O dangling bond (backed by one Si) with added H near the interface of SiO2 on Si(110) (model 2), 3.6 Å from interface 2 on the amorphous SiO2 side by r2SCAN (remark: one site in one model; a lower structure may be missing; the same calculation in HSE06 missed its lab check) → EB for H relative to H_i 4.1 Å into a-SiO2 (EF at Si VBM, EB > 0 bound) 3.48 eV, E_bind(H) referenced to H interstitial 4.1 Å deep in a-SiO2, EF = (EV + EC)/2 of Si, positive for binding 3.48 eV, H binding energy (positive if bound) relative to interstitial H 4.1 Å into amorphous SiO2, Fermi level at the CBM of Si 3.37 eV